Simulation summary

Si(100)-(2×1), with one H on each dimer atom, band of the symmetric C-H stretch of CH3 bonded to N (2 modes per cell) at the reacting site after the step Si-H* + Mo(NtBu)2(NMe2)2 → Si-Mo(NtBu)2(NMe2)* + HNMe2, 1.2 nm² cell by DFT (PBEsol) (remark: not checked against measurements; the product may have lower forms) -> out-of-plane IR intensity per cell 25 km/mol
β-Si<sub>3</sub>N<sub>4</sub>(0001) with 6.0 NH<sub>2</sub>/nm² and 6.0 NH/nm², band of the rock of NH2 bonded to Mo (one mode per cell) at the reacting site after the step N-MoF5* + NH3 → N-MoF4(NH2)* + HF (earlier: MoF6 binds at N-H and loses F as HF; one surface proton had also moved), slab model with a cell area of 1.5 nm² by rev-vdW-DF2 (remark: not checked against measurements; the product may have lower forms) -> out-of-plane IR intensity per cell 13 km/mol
Q³ α-cristobalite SiO<sub>2</sub>(101) surface (4.9 SiOH nm⁻²), band of the rock of CH3 bonded to Si (the 3rd highest in wavenumber of 3 such; one mode per cell) at the reacting site after the step Hf-O-H* + SiMe3(NMe2) → Hf-O-SiMe3* + HNMe2 (earlier: HfCl4 binds at O-H and loses Cl as HCl, then H2O replaces the grafted group's Cl with OH, releasing HCl (three times)), slab model with a cell area of 1.6 nm² by DFT (PBEsol) (remark: not checked against measurements; another conformer than in r2SCAN+rVV10; a dipole slope is far from the other methods'; the product may have lower forms; rough, from few k-points) -> I<sub>IR</sub> per cell (in-plane, x + y) 0.8 km/mol
clean Ru(0001) surface, band of the antisymmetric deformation of CH3 bonded to three Ru (2 modes per cell) at the reacting site after the step AlMe2(OiPr) → AlMe(OiPr)* + Me*, slab model with a cell area of 1.0 nm² by DFT (PBEsol) (remark: not checked against measurements; the product may have lower forms) -> out-of-plane IR intensity per cell 0.1 km/mol